Within PET-OMat-S (machine-learned potential), Ni₆FeMn [P4/mmm, #123] (remark: without LO-TO splitting) is found to have a top zone-centre optical mode of 286 1/cm.
PtPdS₂ [P-3m1, #164] was studied in MACE-MPA-0 (machine-learned potential) (remark: without LO-TO splitting), where its top zone-centre optical mode equals 219 1/cm.
Al₂InScN₄ [I-4, #82] was studied in PET-OMAD-S (machine-learned potential) (remark: without LO-TO splitting), where its top zone-centre optical mode equals 666 1/cm.
Within MACE-MPA-0 (machine-learned potential), Ga₄CdMgO₈ [F-43m, #216] (remark: without LO-TO splitting) is found to have a top zone-centre optical mode of 701 1/cm.
Within LDA, ZrSiS4 [Cmmm] (remark: without LO-TO splitting) is found to have a top zone-centre optical mode of 457 1/cm.
Within SevenNet-l3i5 (machine-learned potential), VNbWSi₆ [P2, #3] (remark: without LO-TO splitting) is found to have a top zone-centre optical mode of 381 1/cm.
Al₆NAs₅ [P3m1, #156] was studied in PET-OMat-S (machine-learned potential) (remark: without LO-TO splitting), where its top zone-centre optical mode equals 682 1/cm.
AlYN₂ [P4/mmm, #123] (lattice parameters set to ScAlN₂ values) was studied in MACE-MPA-0 (machine-learned potential) (remark: without LO-TO splitting), where its top zone-centre optical mode equals 712 1/cm.